{"formula": "vacant Al site near the boundary between Al₂O₃ and Al₀.₂₅Ga₀.₇₅N(0001)", "case": "Al₀.₂₅Ga₀.₇₅N (0001) Ga-face against Al₂O₃, interface 1, 3.4 Å into Al₀.₂₅Ga₀.₇₅N, site bonded to 4 N", "xc": "HSE06", "remark": "one site in one model; a metastable level; the defect moves or rebonds away from this site; a broken-symmetry spin state; this method missed its lab check; includes rebonding", "vertical CTL from q = +2 to q = +1 with respect to the Al₀.₂₅Ga₀.₇₅N VBM [eV]": 2.72, "E(q = +1, geometry of q = +2) − E(q = +1, relaxed geometry) [eV]": 1.98, "mass-weighted structural difference between the equilibrium geometries in charge states +2 and +1 [amu^½ Å]": 10.9}